First-principles data

* interstitial H near the interface of SiO2 on Ge(001), 5.6 Å into the amorphous SiO2 from interface 2, bonded to 1 O at charge +1, bonded to 1 Si at charge -1: DFT (r2SCAN) (remark: one site in one model; one charge is only metastable; the same calculation in HSE06 missed its lab check) E(0/-1) − EV, with EV of Ge -0.16 eV